At the r2SCAN+D3(BJ) level, FeO4 [I-42m] (pressurized to 6 GPa) shows a wavenumber of the lowest-lying optical phonon at the Brillouin zone centre (negative if imaginary) of 135.1 1/cm.
At the PBEsol level, MoRh3Ga2 [P4/mmm] shows an elastic constant C33 of 285.7 GPa, an elastic constant C44 of 129.6 GPa, a νH of 0.317, an aggregate compressional wave velocity VP of 5.824 km s⁻¹, an aggregate shear-wave velocity VS of 3.012 km s⁻¹ and a Debye temperature from elastic constants of 419.7 K.
At the PBEsol level, CaAuSi [Pmma] shows an arithmetic mean of the Voigt and Reuss shear moduli of 25.45 GPa, an isotropic Young's modulus in the Voigt–Reuss–Hill (VRH) scheme of 68.06 GPa, a direction-averaged ωp of 4.448 eV, an orientation-averaged ρλ product of 18.55 10⁻¹⁶ Ω m², a νH of 0.337 and an aggregate compressional wave velocity VP of 3.895 km s⁻¹.
According to PET-OMat-S (machine-learned potential), Rh6CuNiAl4 [I4/mmm] (remark: without LO-TO splitting) has a top zone-centre optical mode of 355 1/cm.
At the SevenNet-l3i5 (machine-learned potential) level, ScNb3Zr2 [P-62m] (cell parameters taken from ScHf3Zr2) shows a wavenumber of the lowest-lying optical phonon at the Brillouin zone centre (negative if imaginary) of 54.10 1/cm.
According to PET-OMat-S (machine-learned potential), Mg2NbO3 [Immm] (on the lattice of Mg2VO3) has a highest Γ-point phonon frequency of the simulation cell of 568.2 1/cm.
According to B1WC, RbRhTe2 [R-3m] has a computed Eg of 1.2 eV.
At the r2SCAN level, Ti2TeSe5 [Pm] (remark: doubtful: it includes the strain energy of another functional's geometry) shows a heat of formation of -0.9 eV/atom.
At the mTASK level, Al3PAs2 [P3m1] (under biaxial strain of +0.8% in the (0001) plane) shows a computed Eg of 2.7 eV.
At the r2SCAN level, L21 TaCo2Al shows a wavenumber of the lowest-lying optical phonon at the Brillouin zone centre (negative if imaginary) of 203.4 1/cm.
At the r2SCAN level, HfRu2Sb2 [I4/mmm] shows a mean atomic volume of 20 Å^3/atom.
According to MS-PBEl, ordered AlP0.4As0.4Sb0.2 [Imm2] (remark: doubtful: it includes the strain energy of another functional's geometry) has a heat of formation of -0.5 eV/atom.